## ZnMn2S4 [Fd-3m]
PBEsol results
electronic density of states near the Fermi level (within about 0.4 eV): 0.603 states/eV per atom
degree of spin polarisation around EF: -69.05 %
highest spin moment of any atom: 2.030 Bohr magnetons

## SrAlGe [P-6m2]
PBEsol+D3(BJ) results
electronic density of states near the Fermi level (within about 0.4 eV): 0.416 states/eV per atom